Simulation summary

Compound & Symmetry & System & Method & Remark & Result \\
\hline
C & Fd-3m & O_{C}, charge q = 0, 2S = 2, n_def = 1×10²⁰ cm⁻³ & PBEsol (partly with r²SCAN force constants) + T-matrix and Boltzmann transport & the same calculation in r2SCAN missed its lab check; leaves out scattering by the defect's spin or reorientation; from a small supercell, whose images affect the defect strongly & mean inverse phonon lifetime at 4 THz from defect-induced force-constant changes alone 0.28 ns⁻¹; mean inverse phonon lifetime at 6 THz from defect-induced force-constant changes alone 1.6 ns⁻¹; mean inverse phonon lifetime at 8 THz from defect-induced force-constant changes alone 6.2 ns⁻¹; mean inverse phonon lifetime at 12 THz from defect-induced force-constant changes alone 75 ns⁻¹; mean inverse phonon lifetime at 16 THz from defect-induced force-constant changes alone 140 ns⁻¹; mean inverse phonon lifetime at 24 THz from defect-induced force-constant changes alone 96 ns⁻¹ \\
wurtzite GaN & P6₃mc & Gd_{Ga}, neutral point defects, number density 1·10²⁰ cm⁻³ & HSE06 (partly with r²SCAN force constants) + T-matrix and Boltzmann transport & the same calculation in r2SCAN missed its lab check; from a small supercell, whose images affect the defect strongly & mean inverse phonon lifetime at 1 THz from defect-induced force-constant changes alone 0.18 ns⁻¹; mean inverse phonon lifetime at 1.5 THz from defect-induced force-constant changes alone 1.0 ns⁻¹; mean inverse phonon lifetime at 2 THz from defect-induced force-constant changes alone 3.8 ns⁻¹; mean inverse phonon lifetime at 3 THz from defect-induced force-constant changes alone 46 ns⁻¹; mean inverse phonon lifetime at 4 THz from defect-induced force-constant changes alone 95 ns⁻¹; mean inverse phonon lifetime at 6 THz from defect-induced force-constant changes alone 25 ns⁻¹ \\
diamond cubic Si & - & Mg_{Si}, 1×10²⁰ cm⁻³ of defects in the -2 charge state, neglecting phonon-carrier scattering & r²SCAN + T-matrix and Boltzmann transport & this method missed its lab check on dopants that give free carriers & mean inverse phonon lifetime at 1 THz from defect-induced force-constant changes alone 0.18 ns⁻¹; mean inverse phonon lifetime at 1.5 THz from defect-induced force-constant changes alone 0.97 ns⁻¹; mean inverse phonon lifetime at 2 THz from defect-induced force-constant changes alone 3.7 ns⁻¹; mean inverse phonon lifetime at 3 THz from defect-induced force-constant changes alone 200 ns⁻¹; mean inverse phonon lifetime at 4 THz from defect-induced force-constant changes alone 190 ns⁻¹; mean inverse phonon lifetime at 6 THz from defect-induced force-constant changes alone 110 ns⁻¹ \\
β-Ga₂O₃ & C2/m & S_{O}, threefold-coordinated O site with two octahedral Ga neighbors, neutral charge state, defect concentration 1×10²⁰ cm⁻³ & HSE06 (partly with r²SCAN force constants) + T-matrix and Boltzmann transport & the same calculation in r2SCAN missed its lab check & mean inverse phonon lifetime at 1.5 THz from defect-induced force-constant changes alone 0.49 ns⁻¹; mean inverse phonon lifetime at 2 THz from defect-induced force-constant changes alone 2.7 ns⁻¹; mean inverse phonon lifetime at 3 THz from defect-induced force-constant changes alone 15 ns⁻¹; mean inverse phonon lifetime at 4 THz from defect-induced force-constant changes alone 56 ns⁻¹; mean inverse phonon lifetime at 6 THz from defect-induced force-constant changes alone 50 ns⁻¹ \\
w-AlN & - & B_{N}, 1E20 defects/cm3 of charge +4, B shifted off its lattice site (interstitial-like, adjacent vacancy), phonon scattering by carriers not included & HSE06 (partly with r²SCAN force constants) + T-matrix and Boltzmann transport & the same calculation in r2SCAN missed its lab check on dopants that give free carriers; the defect's scattering is probably a little low & mean inverse phonon lifetime at 2 THz from defect-induced force-constant changes alone 1.4 ns⁻¹; mean inverse phonon lifetime at 3 THz from defect-induced force-constant changes alone 8.0 ns⁻¹; mean inverse phonon lifetime at 4 THz from defect-induced force-constant changes alone 48 ns⁻¹; mean inverse phonon lifetime at 6 THz from defect-induced force-constant changes alone 230 ns⁻¹; mean inverse phonon lifetime at 8 THz from defect-induced force-constant changes alone 270 ns⁻¹; mean inverse phonon lifetime at 12 THz from defect-induced force-constant changes alone 270 ns⁻¹ \\
4H-SiC & P63mc & interstitial B, 4H polytype, charge +3, no free-carrier scattering, 1e20 defects/cm³ & HSE06 (partly with r²SCAN force constants) + T-matrix and Boltzmann transport & the same calculation in r2SCAN missed its lab check on dopants that give free carriers; the defect's scattering is probably a little low; from a small supercell, whose images affect the defect strongly & mean inverse phonon lifetime at 2 THz from defect-induced force-constant changes alone 0.013 ns⁻¹; mean inverse phonon lifetime at 3 THz from defect-induced force-constant changes alone 0.091 ns⁻¹; mean inverse phonon lifetime at 4 THz from defect-induced force-constant changes alone 0.40 ns⁻¹; mean inverse phonon lifetime at 6 THz from defect-induced force-constant changes alone 4.1 ns⁻¹; mean inverse phonon lifetime at 8 THz from defect-induced force-constant changes alone 43 ns⁻¹; mean inverse phonon lifetime at 12 THz from defect-induced force-constant changes alone 140 ns⁻¹ \\
monoclinic HfO₂ & P2₁/c & As_{Hf}, 1×10²⁰ cm⁻³ of defects in the -1 charge state, neglecting phonon-carrier scattering & PBEsol (partly with r²SCAN force constants) + T-matrix and Boltzmann transport & the same calculation in r2SCAN missed its lab check on dopants that give free carriers; the defect's scattering is probably a little low; the host's anharmonic force constants fit less well than usual & mean inverse phonon lifetime at 1.5 THz from defect-induced force-constant changes alone 1.3 ns⁻¹; mean inverse phonon lifetime at 2 THz from defect-induced force-constant changes alone 6.9 ns⁻¹; mean inverse phonon lifetime at 3 THz from defect-induced force-constant changes alone 55 ns⁻¹; mean inverse phonon lifetime at 4 THz from defect-induced force-constant changes alone 47 ns⁻¹; mean inverse phonon lifetime at 6 THz from defect-induced force-constant changes alone 47 ns⁻¹; mean inverse phonon lifetime at 8 THz from defect-induced force-constant changes alone 61 ns⁻¹ \\
zinc-blende GeSi & F-43m & Re on Si's site, ordered model, charge -1, no free-carrier scattering, 1e20 defects/cm³ & PBEsol (partly with r²SCAN force constants) + T-matrix and Boltzmann transport & the same calculation in r2SCAN missed its lab check on dopants that give free carriers; the real, disordered material conducts heat much less well & mean inverse phonon lifetime at 0.5 THz from defect-induced force-constant changes alone 0.011 ns⁻¹; mean inverse phonon lifetime at 1 THz from defect-induced force-constant changes alone 0.20 ns⁻¹; mean inverse phonon lifetime at 1.5 THz from defect-induced force-constant changes alone 1.5 ns⁻¹; mean inverse phonon lifetime at 2 THz from defect-induced force-constant changes alone 19 ns⁻¹; mean inverse phonon lifetime at 3 THz from defect-induced force-constant changes alone 70 ns⁻¹; mean inverse phonon lifetime at 4 THz from defect-induced force-constant changes alone 56 ns⁻¹ \\